Calculated properties

orthorhombic GaNiO4Zn in No. 74, Hg-on-Zn substitution (Hg_Zn), substituted fraction x = 1/4 by AM05 → density of states within about 0.4 eV of the Fermi level 0.283 states/eV per atom, spin polarisation near the Fermi level 64.33 %, net spin moment of the cell 3.959 μB, largest spin moment on one atom 0.918 μB
tetragonal CGaTi3 in No. 127, (100) face, slab thickness = 11.6 Å by GGA-PBEsol → density of states within about 0.2 eV of the Fermi level 0.850 states/eV per atom
tetragonal RuSn3Y in No. 107, (100) face, slab thickness = 7.0 Å by LDA (remark: doubtful: the cell's symmetry or starting geometry may have kept it from a lower structure) → density of states within about 0.2 eV of the Fermi level 0.751 states/eV per atom
SrCu2O3 in Cmmm, Cd substituting for Sr, 1 in 6 by GGA-PBEsol → lattice constant a 3.905 Å, lattice constant b 11.41 Å, lattice constant c 3.434 Å, mean distance from the doped site to its 8 nearest neighbours 2.527 Å, change in volume per atom -1.976 %
Pt5Ni7 in C2/m by r²SCAN → density of states within about 0.4 eV of the Fermi level 0.976 states/eV per atom, spin polarisation near the Fermi level -59.30 %, shear modulus (Hill average) 90.69 GPa, Young's modulus (Hill average) 239.4 GPa, largest spin moment on one atom 0.999 μB, Poisson's ratio (Hill average) 0.320
tetragonal CaCo2PSi in No. 107, Ru-on-Co substitution (Ru_Co), substituted fraction x = 1/10 by HSE06 (remark: doubtful: it includes the strain energy of another functional's geometry) → substitution energy -0.98 eV
trigonal Ag4CoCu3 in No. 156 by EAM (force field) → bulk modulus 119 GPa
tetragonal Ba2BiCu3O6 in No. 123 by r2SCAN+rVV10 → volume 14.9 Å³ per atom
rhombohedral Ga2RhSc4Zn in No. 166, neutral antisite Ga on the Zn sublattice (Ga_Zn), 32-atom simulation cell by r²SCAN → density of states within about 0.4 eV of the Fermi level 0.487 states/eV per atom
cubic GaMg3 in No. 221, (111) face, slab thickness = 10.0 Å by LDA → work function 4.01 eV
tetragonal FeMg6O8V in No. 123, neutral missing Mg atom (Va_Mg) (site 3 of 3), 32-atom simulation cell by LDA → density of states within about 0.4 eV of the Fermi level 0.374 states/eV per atom, spin polarisation near the Fermi level 4.48 %, net spin moment of the cell 12.11 μB, largest spin moment on one atom 3.539 μB
TaPd in P4/nmm by EAM (force field) (remark: doubtful: it relaxed to a cell whose proportions differ from the given one's by over 8%) → volume 17.1 Å³ per atom
monoclinic S3SeTe3Zn7 in No. 8 by HSE06 (remark: doubtful: it includes the strain energy of another functional's geometry) → energy of mixing from Zn7S3Te4 and Zn7S3Se4 in the Imm2 structure 4.218 meV/atom
trigonal Ge2SSe2Sn in No. 156, neutral antisite Sn on the S sublattice (Sn_S) (next to 3 Ge and 3 Sn), 36-atom supercell, elemental reference states by r²SCAN → formation energy 1.70 eV
cubic O3PbSi in No. 221 by AM05 → longitudinal speed of sound in a polycrystal 6.590 km/s, transverse speed of sound in a polycrystal 3.816 km/s, elastic Debye temperature 583.7 K
graphite (C) in No. 194 by r2SCAN+rVV10 → lattice constant a 2.455 Å, lattice constant c 6.674 Å; vs experiment: a = 2.46, c = 6.74 Å (graphite)
tetragonal B2CoFe2 in No. 127 by HSE06 → theoretical band gap 0.00 eV
orthorhombic AlBi4GaIn4P2 in No. 21 by GGA-PBEsol → formation energy 0.03 eV per atom
trigonal AlHSiSr in No. 156, (11-20) face, slab thickness = 4.2 Å by GGA-PBEsol → surface energy 1.02 J/m²
tetragonal CoNi4Sc5 in No. 123, (110) face, slab thickness = 4.4 Å by HSE06 → theoretical band gap 0.00 eV
Sn2Ge3S2Se3 in Cm by GGA-PBEsol → lattice constant a 6.973 Å, lattice constant b 3.962 Å, lattice constant c 16.43 Å
hexagonal GePd3Si2Y3 in No. 189 by GGA-PBEsol → formation energy -1.00 eV per atom
hexagonal CaGe2LaNi4 in No. 187 by GGA-PBEsol (remark: without LO-TO splitting) → highest zone-center phonon 273 cm⁻¹
tetragonal Co2NiTa in No. 119, (100) face, slab thickness = 3.6 Å by HSE06 (remark: doubtful: the cells may be in different spin or electronic states, so their differences needn't come from the stated change) → work function 4.25 eV
hexagonal N5V2W3 in No. 187, neutral antisite vanadium on the W sublattice (site 2 of 2), 40-atom supercell, elemental reference states by r²SCAN → formation energy -2.83 eV
tetragonal CaPb in No. 123 by MGGAC → density of states within about 0.2 eV of the Fermi level 0.329 states/eV per atom
orthorhombic Ni3Sn in No. 59, (001) face, slab thickness = 9.0 Å by r²SCAN → mean distance to the nearest neighbour 2.496 Å, distance between the film's outermost nuclei 7.539 Å, shortest distance between two atoms 2.399 Å
cubic BIn3N4 in No. 215, Be-on-B substitution (Be_B), substituted fraction x = 1/8 by r²SCAN → substitution energy 0.07 eV
AlB2-type B2Mg in No. 191, Ge-on-Mg substitution (Ge_Mg), substituted fraction x = 1/8 by r²SCAN → substitution energy 2.36 eV
trigonal Fe2Si in No. 164, Bi-on-Si substitution (Bi_Si), substituted fraction x = 1/12 by HSE06 (remark: doubtful: it includes the strain energy of another functional's geometry) → substitution energy 0.95 eV
monoclinic Al4NiY in No. 11 by r²SCAN → lattice constant a 4.044 Å, lattice constant b 6.575 Å, lattice constant c 7.939 Å
monoclinic CuIrS2 in No. 12, (100) face, slab thickness = 17.5 Å by LDA → ionization energy 4.22 eV